compound; theory; remark; harmonic free energy of adsorption at 10 Pa (200 °C) [eV]; harmonic free energy of adsorption at 10 Pa (300 °C) [eV]; harmonic free energy of adsorption at 10 Pa (400 °C) [eV]
Al(CH3CH(CH2)CH3)2Cl adsorbed on Al/Cu-terminated θ-CuAl2(101); rev-vdW-DF2; this method missed its lab check on binding energies; -0.13; 0.15; 0.44